Computed values

Task: estimate the ωB97M-V//ωB97X-D3(BJ) result for rearranged CoH2⁺ → CoH + H⁺ (gas phase) (remark: not checked against measurements).
Answer: fragmentation energy at 0 K 8.48 eV

Q: What does ωB97M-V//ωB97X-D3(BJ) give for the gas-phase dissociation MoCp2H2⁻ → MoCpH2⁻ + Cp (remark: not checked against measurements; the double hybrid and the other functionals disagree; the ion is at best metastable)?
A: The fragmentation energy at 0 K is 3.26 eV.

Q: What does DD-PBE0 on r²SCAN geometries give for copper interstitial in amorphous TiSi2O6 (charge +1, mean over cells) (remark: not checked against measurements; a learned potential made the glass)?
A: The effective migration barrier over 10 Å, measured from the lowest site is 0.86 eV.

Task: estimate the HSE06 on r²SCAN geometries result for interstitial Cu at the Ga core of the 90° Shockley partial in GaAs in F-43m (Burgers vector 1/6⟨112⟩, line along ⟨110⟩, glide plane (111), core structure: glide set, with the double-period reconstruction, one defect per 16.0 Å of line) (remark: the same calculation in r2SCAN missed its lab check in Si; includes the potential of a charged line, which depends on the cell).
Answer: defect–dislocation interaction energy at defect charge q = +1, with attraction counted as positive 0.88 eV

Task: estimate the r²SCAN+rVV10//rev-vdW-DF2 result for CH3O bound to the Si-terminated (210) face of HfSi (unit cell with b < c < a) (remark: the same calculation in rev-vdW-DF2 missed its lab check).
Answer: formation energy relative to CH4(g), H2O(g) and H2(g) -0.28 eV

Task: estimate the LAK on r²SCAN geometries result for an O atom (bonded to 2 In and 1 Ga; 3.68 Å from the defect) at an O vacancy (charge 0; the missing O was bonded to 2 In, 1 Ga and 1 Zn; nearest metals Ga at 1.7 Å, Zn at 1.7 Å, In at 2.5 Å, In at 3.0 Å and Ga at 3.5 Å) in amorphous 5:1:3 indium-gallium-zinc oxide (remark: such values missed their lab check; a learned potential made the glass).
Answer: ¹⁷O NMR quadrupolar coupling parameter C_Q 4.40 MHz

Q: What does ωB97X-D3(BJ) give for gaseous SnHMe3⁺ (doublet, cation of: hydridotrimethyltin)?
A: The largest ∠C–Sn–H is 118 degrees.

Q: What does HSE06 on r²SCAN+rVV10 geometries give for Y/Ga co-doped ZrO2 (6.25/6.25 cat.%, antipolar o-phase, Pbca) with 3.12% of its O sites vacant for charge balance (stress-free, one quasi-random Zr28Y2Ga2O62 cell) (remark: not checked against measurements)?
A: The offset of the highest occupied level from that of the polar Pca2_1 phase, aligned at the anions is 0.03 eV and the conduction band minimum relative to that of the polar Pca21 phase (aligned at the anions) is 0.10 eV.

Task: estimate the LDA on PBEsol geometries result for randomly distributed C interstitials in Cu in Fm-3m (2.9 per 100 lattice sites).
Answer: Fermi-level DOS per atom 0.31 states/(eV atom)

Task: estimate the rev-vdW-DF2 result for Hf_Al in IrAl(110) (top surface layer, Al/Ir-terminated).
Answer: Δz of Hf from the topmost clean-surface atoms (positive outward) 0.08 angstrom, distance of Hf from the ideal lattice position 0.08 angstrom, nearest-neighbor Hf–Ir distance 2.70 angstrom, nearest-neighbor Hf–Al distance 2.99 angstrom, Hf Bader charge 1.57 e and maximum atomic displacement d_max in the host 0.11 angstrom

Q: What does r²SCAN on r²SCAN+rVV10 geometries give for a C atom (in C7H18NSi, which has no bond to the surface; bonded to 2 H, N and C; one of 2 alike) of reacted trimethyl(pyrrolidino)silane (turned into C7H18NSi (with H from the slab, with no bond to the surface)) on amorphous SiO2 bearing 4.1 OH groups per square nanometer (coverage 0.69 per nm²) (remark: one small patch, and a learned potential made the glass; the surface is metastable, as it has a lower form; other products may be lower)?
A: The ground-state q_Bader(C) is 0.23 e, the Bader charge on core-ionised C, counting the hole's positive charge is -0.78 e, the screening electrons gained by the adsorbate with the core hole (Bader count, which overstates charge transfer) is 0.07 and the CLS_max − CLS_min for C 1s over like atoms (initial state) is 0.07 eV.

Task: estimate the harmonic transition-state theory on optB88-vdW//rev-vdW-DF2 result for the reaction cyclo[CCHCHCHCHCH]* → cyclo[CCCHCHCHCH]* + H* on Si-terminated hexagonal MoSi2(10-11) (remark: the same calculation in rev-vdW-DF2 missed its lab check on barriers).
Answer: log10(k1/s⁻¹), forward step, T = 200 °C 3.2, log10(k1/s⁻¹), forward step, T = 300 °C 4.8, log10(k1/s⁻¹), forward step, T = 400 °C 5.9 and log10 of the reverse rate constant in s⁻¹ at 300 °C, per site at unit coverages 1.2

Task: estimate the r²SCAN-D4//ωB97X-D3(BJ) result for the gas-phase dissociative electron attachment e⁻ + ScEtCl2 → ScEtCl⁻ + Cl (remark: not checked against measurements).
Answer: thermodynamic energy threshold E_thr at 0 K 4.51 eV

Task: estimate the r2SCAN result for diffusion of interstitial oxygen in AlN (path: the lowest for long-range travel, charge 0) (remark: not checked against measurements).
Answer: lowest eigenvalue of the saddle-point elastic dipole tensor relative to the orientation-averaged ground state (positive for lattice expansion) -5.1 eV, middle eigenvalue of ΔP = P_saddle − ⟨P_ground state⟩, with ⟨ ⟩ the average over orientations (positive for lattice expansion) 1.6 eV and ΔP_max, largest principal elastic dipole of the transition state after subtracting the orientation-averaged ground-state dipole (positive for dilatation of the crystal) 8.5 eV

Task: estimate the PBEsol result for Au_6 on bare Si(100)-p(2×2) with tilted (buckled) dimers (unreacted with the surface) (remark: the same calculation in r2SCAN+rVV10 missed its lab check; a larger cell may hold a lower, longer shape; rests on an intact structure that is metastable against reacting with the surface).
Answer: energy of the heaped or upright form less the flat-lying form 1.06 eV

Task: estimate the r²SCAN+rVV10 result for Mo single atom on a free-standing 1H-MoTe2 monolayer with a single O-for-Te substitution in the top Te layer (remark: not checked against measurements; a trap on the path costs more to leave; from below, a trap on the path costs more to leave).
Answer: Ea for penetration of the sheet from above, from the landing site 1.50 eV and activation energy for passing through the sheet from below, starting from the landing site 0.81 eV